Calculated properties

tetradymite-type Sb2SeTe2, biaxially strained by +0.75% in the (0001) plane by LDA -> minimum optical phonon frequency ω_min at the Γ point (imaginary modes negative) 54.51 cm-1
AgFeMnGe (#216) by LDA -> density of states N(E) averaged over approximately E_F ± 0.2 eV 0.805 states/eV per atom, average Fermi velocity 3.530 10⁵ m/s, degree of spin polarisation around E_F -19.60 %, largest local magnetic moment (spin contribution) 3.063 Bohr magnetons
Sn2Hf4CN (#164) by WC -> density of states N(E) averaged over approximately E_F ± 0.2 eV 0.351 states/eV per atom
Cs2O (#166), biaxially strained by -3% in the (0001) plane, cell otherwise fixed by LDA (remark: doubtful: it relaxed to a cell whose proportions differ from the given one's by over 8%) -> E(ε) − E(0) 8.964 meV atom⁻¹, mean biaxial stress (tension positive) -1.744 GPa
W3GeSi5 (#8), under uniaxial strain of -1.5% in the [010] direction by PET-OMAD-S (machine-learned potential) -> E(ε) − E(0) 4.076 meV atom⁻¹, tension-positive uniaxial stress -6.458 GPa
Zr3BiN (Cmcm) by PET-OMat-S (machine-learned potential) -> ΔH_f -0.91 eV atom⁻¹
GaAuSSe (#160), fixed AuInSSe cell by PBE -> average nearest-neighbor distance ⟨d_NN⟩ 2.748 angstrom, Ga-site bond length averaged over the 6 nearest neighbours 2.748 angstrom
Sb2S3, sheet by PBEsol -> E_vac − E_VBM 5.38 eV
InGa4As5 (R3m), +1.6% uniaxial strain along [1-100] by PBE -> calculated bandgap 0.00 eV [experiment: Ga0.8In0.2As (alloy, F-43m): band gap 1.13 eV (film, 300 K, direct, epitaxial single crystal on (100) GaAs, n = 1e17 to 1e18 cm-3, electroreflectance)]
In3Ag6Au5 (#156), biaxially strained by -1.5% in the (0001) plane by PBEsol -> density of states N(E) averaged over approximately E_F ± 0.4 eV 0.266 states/eV per atom, mean biaxial stress (tension positive) -2.402 GPa
β-tin-type InSb, biaxially strained by +1.6% in the (001) plane, cell otherwise fixed by PBEsol -> density of states N(E) averaged over approximately E_F ± 0.2 eV 0.423 states/eV per atom, average Fermi velocity 11.77 10⁵ m/s, mean biaxial stress (tension positive) 2.203 GPa
Ti3ZrO8 (#8) by r²SCAN+D3(BJ)-ATM (remark: doubtful) -> harmonic average of the effective mass of holes over crystal directions 4.438 mₑ